We ran r2SCAN on the (110) facet of tetragonal zinc aluminum sulfide (ZnAl₂S₄) (space group I4̄, tetragonal) (a half layer of AlS₂ termination above ZnAlS₂) and found that its filled surface states above valence top is 0.75 eV and its tensile surface stress averaged over directions is 0.5 N/m.

When orthorhombic vanadium(IV) oxide (VO₂) (space group Pbca, orthorhombic) is calculated with r2SCAN, the nearest neighbours (V–O) is 1.75 Å.

We ran CCSD(T) embedded in RPA+ on Cu hopping between interstitial positions in garnet Y₃Al₅O₁₂ (charge state +1) (remark: this method missed its lab check) and found that its migration barrier (in all three dimensions) is 0.47 eV.

When the Ruddlesden-Popper Sr₂MnO₄ (110) surface (a half layer of O termination above Sr₂MnO₂) is calculated with r2SCAN+U, the outer atoms move out from slab middle (O) is -0.22 Å.

When a dilute Al solute in hexagonal La₃HfBi₅ (space group P6₃/mcm, hexagonal) is calculated with r2SCAN+rVV10 (remark: it replaces Hf), the heat of solution at saturation is 1.02 eV and the change of volume is -1.0 Å³ per solute atom.

When an In atom occupying a Sn lattice site in tetragonal barium tin tetrafluoride (BaSnF₄) (space group P4/nmm, tetragonal) is calculated with HSE06, the transition level above valence band (+1/-1) is 2.64 eV and the transition level below conduction band (+1/-1) is 1.77 eV.

When a Mn atom occupying a Cd lattice site in orthorhombic rubidium cadmium trichloride (RbCdCl₃) (space group Pnma, orthorhombic) is calculated with r2SCAN+rVV10 with HSE06 band edges, the zero phonon line (electron capture at charge +1) is 3.69 eV, the relaxation energy (electron capture at charge +1) is 0.99 eV, the mean phonon energy (electron capture at charge +1) is 31 meV, the lower bound on the Huang Rhys factor (electron capture at charge +1) is 32.2, the classical barrier to nonradiative capture (electron capture at charge +1) is 1.86 eV and the emission peak if radiative (electron capture at charge +1) is 2.71 eV.

When a Si atom occupying an Al lattice site in monoclinic Al₄SnSe₇ (space group Pc, monoclinic) (at (0, 0.06, 0) on Wyckoff site 2a, growth optimized to form this defect) is calculated with r2SCAN+rVV10 with HSE06 band edges (remark: further charges may be stable), the formation energy with Fermi level in mid gap is 0.59 eV.